Simulation summary

Sc2W3O12 (Pbcn); r2SCAN; shear modulus: 25 GPa; Young's modulus E: 61 GPa
Ta4TiN5 (R-3m), (10-11) surface plane; r2SCAN; surface formation energy: 2.70 J m-2
IrOs (P4/mmm); r2SCAN; bulk modulus K: 401 GPa
Cu5C3N (P3m1); HSE06; computed band gap Eg: 0.00 eV
Ta4Hf3ScBa8O24 (Pm-3m), compare: mixture; LDA against the same mixture relaxed again; E(compound) − E(competing-phase mixture) in DFT-LDA: -6 meV/atom
Mo5Os4Ir15 (P-3m1); r2SCAN; density ρ: 19.92 g/cc; energy relative to the most stable decomposition products: 13 meV/atom; cohesive energy: 7.27 eV per atom; total density of states (TDOS) at EF: 0.56 per eV per atom
ordered Ni4Ga0.5Al0.5 (P63/mmc); r2SCAN (remark: the magnetic order is undecided); net spin moment: 0.34 Bohr magnetons per atom
Be2CuNi (Fm-3m), (331) surface plane, no spin; r2SCAN; surface formation energy: 2.32 J m-2
Ga2CuMg (P4/mmm), (102) surface plane; r2SCAN; work function Φ: 4.10 eV
HfZrO4 (P21); r2SCAN; energy relative to the most stable decomposition products: 19 meV/atom
BeSiSb2 (I-42d); HSE06; computed lowest direct bandgap: 1.33 eV
magnesium orthoborate (Pnnm), (011) surface plane; r²SCAN+rVV10; VBM depth below vacuum: 6.64 eV
WC-type ruthenium monoboride, (11-21) surface plane; r2SCAN; r2SCAN energy change on adsorption of H2O without dissociation: -0.88 eV
PaCu2RbS4 (Ama2); an optimally tuned hybrid (PBE-based); tuned short-range Fock exchange fraction α: 28.6 %; position variance ⟨r²⟩ − ⟨r⟩² of the tuning Wannier function: 2.22 Å²
SrLa2O4 (Fd-3m), interstitial Ni; r²SCAN, against HSE06's band edges; donor level below the CBM: 2.26 eV; distance of the deepest charge transition level from the closer band edge: 2.35 eV; acceptor ionization energy: 4.88 eV
K2La2Zn13 (R-3m); r²SCAN+rVV10; E_form: -0.16 eV per atom